{"formula": "Ru", "sg": "Fm-3m, #225", "case": "in shear on (111) along [-1-12], other stresses relaxed", "xc": "DFT-r2SCAN", "remark": "past the first instability in r2SCAN", "energy increase ΔE relative to the unsheared crystal at 28% shear strain [meV atom⁻¹]": 487.2}
{"formula": "the reaction Al(C2H5)(acac)* → Al(acac)* + C2H5* on Al/Ru-terminated RuAl(110)", "case": "acac: acetylacetonate", "xc": "optB88-vdW//rev-vdW-DF2", "remark": "this method puts whole depositions too far uphill", "reaction energy at infinite separation of the adsorbed species [eV]": 0.29}
{"formula": "reaction Al(CH2CHCH2)(N(CH3)2)* → Al(N(CH3)2)* + CH2CHCH2* on Al-terminated NiAl(100)", "xc": "rev-vdW-DF2", "remark": "this method puts whole depositions too far uphill", "reaction energy at infinite separation of the adsorbed species [eV]": -0.46}
{"formula": "polar Pca2₁ phase of ZrO2 with 3.12 cat.% Y and H on 1.56% of anion sites", "case": "stress-free, one quasi-random Zr31YO63H cell, single domain, axis 1 the long one and 3 along the polarization as counted from fluorite", "xc": "r2SCAN+rVV10", "remark": "not checked against measurements", "piezoelectric constant e33 [C m⁻²]": -1.61, "piezoelectric constant e31 [C m⁻²]": -1.57, "piezoelectric constant e32 [C m⁻²]": -1.86, "piezoelectric constant e15 [C m⁻²]": -0.23, "piezoelectric constant e24 [C m⁻²]": 0.70}
{"formula": "alpha-Al2O3", "sg": "R-3c, #167", "case": "substitutional chlorine on the oxygen site paired with substitutional fluorine on the oxygen site, charge +1, spin 1/2, about C1 symmetry, nucleus: O with 4 Al at 1.77 to 2.20 Å, 2.2 Å from the atom with the most spin", "xc": "DFT-HSE06", "remark": "this charge is never the stable one", "isotropic ¹⁷O HFCC [MHz]": -137, "A_dip(¹⁷O) (A∥ = A_iso + 2A_dip) [MHz]": -13.5, "eQV_zz/h at the ¹⁷O nucleus [MHz]": -2.44, "η": 0.59, "N↑ − N↓ in the atom's Voronoi cell [electrons]": 0.103, "s contribution to the site's PAW-sphere spin magnetisation [electrons]": 0.014}
{"formula": "TaC", "sg": "Fm-3m, #225", "case": "Rh_{i} migration", "xc": "optB86b-vdW on r2SCAN geometries", "remark": "not checked against measurements", "3D migration barrier [eV]": 1.63, "dissolution energy of Rh at the rate-limiting saddle point (reference: bulk rhodium) [eV]": 9.86}
{"formula": "Al(N(CH3)2)3 adsorbed on Al-terminated D023-ZrAl3(110)", "xc": "detailed balance with unit sticking on RPBE//rev-vdW-DF2", "remark": "the same calculation in rev-vdW-DF2 missed its lab check on binding energies", "common logarithm of the desorption rate coefficient k_des in s⁻¹ at 200 °C": 8.1, "common logarithm of the desorption rate coefficient k_des in s⁻¹ at 300 °C": 10.1, "common logarithm of the desorption rate coefficient k_des in s⁻¹ at 400 °C": 11.5}
{"formula": "Ag-doped, O-deficient tetragonal HfO2 (P42/nmc) with Ag on 6.25% of cation sites and compensating vacancies on 4.69% of O sites", "case": "stress-free, one quasi-random Hf30Ag2O61 cell", "xc": "DFT-PBEsol", "remark": "not checked against measurements; the tetragonal cell is distorted, and is tetragonal only on average", "one third of the trace of the optical dielectric tensor": 5.11}
{"formula": "Cl-covered Si(001)-2×1", "case": "reaction P(SiH3)3(g) + Cl* → P(SiH3)2* + SiH3Cl(g) (exchange with a surface group; the two bonds swap partners) at a surface Si atom, 2.36 nm² cell", "xc": "HSE06-D3(BJ)//r2SCAN+rVV10 with a CCSD(T) cluster correction", "remark": "not checked against measurements", "activation energy from the adsorbed state [eV]": 1.37, "energy of the activated complex with the isolated reactants taken as zero [eV]": 0.96, "backward activation energy from the adsorbed product complex [eV]": 0.89}
{"formula": "initially clean Mo(100) surface with N at a coverage of 1.3 × 10¹⁴ cm⁻²", "case": "recoil ejection of Mo from the surface, kick along the outward normal to the Mo atom, which has 9 Mo-Mo and 1 Mo-N bonds to the surface and lies 0.60 Å below the highest atom, 0.79 nm² cell at 0 K", "xc": "r2SCAN+rVV10 on r2SCAN geometries", "remark": "the same calculation in r2SCAN missed its lab check on differences between elements' cohesive energies; r2SCAN probably overstates the slab's magnetism", "unrelaxed removal energy of neutral Mo (all atoms fixed) [eV]": 6.90}
{"formula": "the aqueous cleavage of the Mo-O bond of MoO2(OH)-OMoO2OH (a cluster model of MoO3) by F⁻", "case": "6 further explicit waters, etchant at 1 mol/L, a path on which the metal first binds the new group", "xc": "ωB97M-V/SMD//B3LYP-D4", "remark": "this method missed its lab check; includes the metal's uptake of water; the metal may hold too few waters; forms with a further bridge, which can be much lower, were left out", "E_el(reactant complex) − E_el(separated reactants) [kJ/mol]": -112.1, "electronic energy of TS1 (Mo–F bond formation and H transfer) relative to the separated reactants [kJ/mol]": -88.1, "ΔE_elec (separated reactants → INT, bond intact, new metal-bound group other than H2O) [kJ/mol]": -143.3, "ΔE_elec of the product complex vs. separated reactants [kJ/mol]": -115.1}
{"formula": "m-ZrO2 (001) slab in vacuum (P21/c, 6 cation layers)", "case": "2×1 cell, bare, doped with 1 La for Zr and 1 F for O per 54 Å² cell, dopants in the middle layers", "xc": "r2SCAN+rVV10", "remark": "not checked against measurements", "mean CN_eff(La)": 7.3, "average nearest-neighbor bond length of La [Å]": 2.410, "⟨q_Bader⟩ of La [e]": 2.17, "mean cation-only coordination number of F": 3, "average nearest-neighbor bond length of F [Å]": 2.290, "⟨q_Bader⟩ of F [e]": -0.81}
{"formula": "wurtzite GaN", "sg": "P6_3mc, #186", "case": "substitutional calcium on the gallium site paired with substitutional scandium on the gallium site, charge 0, spin 1/2, about C1 symmetry, nucleus: Ga with 4 N at 1.92 to 1.99 Å, 1.99 Å from the atom with the most spin", "xc": "DD-PBE0 on HSE06 geometries", "e²qQ/h for ⁶⁹Ga [MHz]": 25.4, "N↑ − N↓ in the atom's Voronoi cell [electrons]": -0.005}
{"formula": "baddeleyite (ZrO2)", "case": "oxygen monovacancy (V_O), fourfold O site, charge +2", "xc": "r2SCAN + T-matrix", "remark": "not checked against measurements; the defect's scattering is probably a little low; a charged defect's resonance can depend on the cell's size; the host's anharmonic force constants fit less well than usual; a lower structure may have been missed; this charge state may not be the stable one", "first (lowest) phonon-scattering resonance frequency, from phase shifts, whether sharp or broad [THz]": 5.9}
{"formula": "bare (0001) facet of β-phase Si3N4", "case": "band of the N-C stretch of CH2 bonded to C and N (the 4th highest in wavenumber of 4 such; one mode per cell) at the reacting site after the step Hf(NEtMe)4 → Hf(NEtMe)3* + NEtMe*, 1.5 nm² cell", "xc": "rev-vdW-DF2", "remark": "not checked against measurements; the product may have lower forms", "surface-normal component of the infrared intensity per cell [km/mol]": 2.8}
{"formula": "amorphous GaZnO_x (Ga/Zn = 1/1)", "case": "O atom (bonded to 2 Ga and 2 Zn; 2.77 Å from the defect) at an O vacancy with one H 4.0 Å away (charge -1; as H on metal; the missing O was bonded to 2 Ga and 2 Zn; the metals nearest to the vacant site are Ga at 1.3 Å, Zn at 1.8 Å, Zn at 2.1 Å, Zn at 3.2 Å and Zn at 3.4 Å)", "xc": "DFT-r2SCAN", "remark": "not checked against measurements; a learned potential made the glass; metals trap two of the electrons; without the cell's charged background, about 0.2 eV higher per unit of positive charge; with the core hole its sign may differ", "O 1s binding energy shift without final-state effects, relative to the O average in the defect-free film [eV]": 0.29, "initial-state oxygen 1s core-electron binding energy minus that of the same atom without the defect [eV]": 0.15}